First-principles data

Mn5FeC2 (Pmn21, #31), at 2 GPa / DFT (LDA) / DOS near EF (about ±0.4 eV) 1.146 states/eV per atom
CaIn2SiO6 (Cc, #9), at 8 GPa / DFT-HSE06 / calculated Eg^dir 4.013 eV
Sc2Ru4GaTl (P4/mmm) / AM05 (remark: doubtful: it includes the strain energy of another functional's geometry) / formation energy -0.18 eV/atom
Fe5Ni6Ge (C2/m) / MACE-MPA-0 (machine-learned potential) / lowest zone-center optical phonon frequency (negative if imaginary) 98.07 cm^-1
Rb2Na2Au2SbP (Pm, #6) / DFT-r2SCAN / V/N 29.0 Å3/atom
Pb3SiC (Cm, #8) / DFT (LDA) / calculated bandgap 0.00 eV
calcium indate (Fd-3m, #227) / DFT-PBEsol / Voigt-Reuss-Hill Poisson ratio ν_VRH 0.365 / longitudinal acoustic velocity (polycrystalline average) 5.738 km/s / polycrystalline shear wave velocity 2.642 km/s / θD from the mean sound velocity 366.4 K
Pt7Al3 (C2/m) / EAM (force field) / polycrystalline shear modulus in the Voigt-Reuss-Hill approximation 59.37 GPa / polycrystalline Young's modulus (Hill) 164.2 GPa / Voigt-Reuss-Hill Poisson ratio ν_VRH 0.383 / longitudinal acoustic velocity (polycrystalline average) 4.424 km/s / polycrystalline shear wave velocity 1.927 km/s / θD from the mean sound velocity 262.6 K
YZr2Co2 (I4/mmm, #139) / DFT-PBEsol / crystal density 6.833 g/cm^3 / average nearest-neighbor distance 2.575 Å / a-axis length 4.358 Å / unit-cell parameter c 9.958 Å / ⟨d⟩ from the Zr site to its 4 NNs 2.579 Å
IrMoO5 (Amm2, #38), at 2 GPa / MS1 / DOS near EF (about ±0.2 eV) 0.241 states/eV per atom
Ti2Ir3Ru3 (P-3m1, #164) / DFT-HSE06 / V/N 14.0 Å3/atom
VFe2B4 (Immm, #71) / SevenNet-0 (machine-learned potential) / lowest zone-center optical phonon frequency (negative if imaginary) 129.0 cm^-1